DFT results

[HISS] Ta5Mn4Fe (space group P4/mmm), (110) surface, 8.6 Å film: magnetic moment per atom = 0.5 μ_B/atom
[LDA] Mo₃W₄Ta₄ (space group C2/m), (100) facet, t_film = 14.3 Å: theoretical bandgap = 0.0 eV
[HSEsol] Sr2Mo12PS15 (space group R3): density of states N(E) averaged over approximately E_F ± 0.4 eV = 0.353 states/eV per atom
[HSE06] Zn₃Pt (space group I4/mmm), (100) facet, t_film = 5.6 Å (remark: doubtful: it includes the strain energy of another functional's geometry): surface formation energy = 1.4 J/m²
[HISS+SOC] ordered LaP₀.₈As₀.₂ (space group Immm): theoretical bandgap = 0.2 eV
[HSE06] Sc₄NS (space group C2/m), chlorine substitutional on nitrogen, substituted fraction x = 1/6: substitution energy = 1.9 eV
[PBEsol] Al₂Rh₂Ca (space group P4/nmm), (100) facet, t_film = 4.3 Å: surface formation energy = 1.4 J/m²
[vdW-DF3-opt2] AlAuSc (space group P6̄2c), zinc substitutional on gold (next to 6 Al and 3 Sc), substituted fraction x = 1/12: density of states N(E) averaged over approximately E_F ± 0.4 eV = 0.426 states/eV per atom
[r²SCAN] Ti₆CSb₂ (space group P6̄2m), neutral nitrogen in an interstitial position, 27 atoms per supercell: maximum host-atom displacement = 0.456 Å
[r²SCAN] Rh₂ScSi₂ (space group I4/mmm), platinum substitutional on rhodium, substituted fraction x = 1/10: lattice parameter a = 3.967 Å, lattice parameter c = 9.821 Å, average bond length at the dopant site (4 nearest neighbors) = 2.413 Å, relative variation of the volume per atom = 0.269 %
[BEEF-vdW] InAgTi (space group C2/m), (100) facet, t_film = 14.3 Å: magnetic moment per atom = 0.3 μ_B/atom
[r²SCAN] Ga₃In₅P₄As₄ (space group R3m), neutral vacancy on the phosphorus sublattice (site 2 of 4), 48-site supercell, all Δμ = 0 relative to the elemental phases: energy of formation = 3.1 eV
[HSE06] Al₂PdPtCa (space group P4/nmm), neutral aluminum antisite on the platinum site, 40 atoms per supercell: density of states N(E) averaged over approximately E_F ± 0.4 eV = 0.384 states/eV per atom
[PBEsol] Sb₂InSe₄Cl (space group P1̄) (remark: doubtful): lattice parameter b = 6.717 Å
[LDA] TiGeO₄ (space group I4̄m2), (100) facet, t_film = 5.6 Å: electron affinity = 4.9 eV
[optB88-vdW] Al₃InAs₃Sb (space group R3m), neutral arsenic antisite on the antimony site, 32-site supercell, all Δμ = 0 relative to the elemental phases (remark: doubtful: it includes the strain energy of another functional's geometry): energy of formation = -0.9 eV